MoMn4B5 (space group Cmcm) / DFT (r2SCAN) / density 6.88 g/cm³ / energy above competing phases 36 meV/atom / cohesive energy 5.39 eV/atom / states at Fermi level 0.30 per eV per atom
As3S6I (space group P-1) / r²SCAN+D4 / density 3.11 g/cm³ / energy above competing phases 96 meV/atom